[HSE06] monoclinic ordered Sn₀.₅Ge₀.₅O₂ [No. 12], neutral germanium vacancy defect, 36 atoms per supercell: computed widest band gap in the vicinity of the Fermi level = 1.789 eV, computed electronic gap between occupied and empty levels = 1.789 eV, total spin moment per cell = 4 μB, max. atomic spin moment ms = 0.870 μB
[PBEsol] double perovskite LiLa₂ReO₆, neutral rhenium vacancy defect, 40 atoms per supercell: computed widest band gap in the vicinity of the Fermi level = 1.593 eV, computed electronic gap between occupied and empty levels = 0.000 eV